Calculated properties

ωB97M-V/SMD//B3LYP-D4 predicts that the first intermediate in the aqueous cleavage of the B-O bond of B(OH)2-OSi(OH)3 (a cluster model of borosilicate glass) by acid hydrolysis with H3O⁺ (4 further explicit waters, etchant at 1 mol/L, associative path; at this point: adduct) has a bond order (Wiberg) of the B–O linkage to the departing fragment of 0.81, a charge of the central B in Knizia's intrinsic atomic orbital scheme of 0.91 e and an IAO-derived partial atomic charge on the O being displaced of -0.90 e.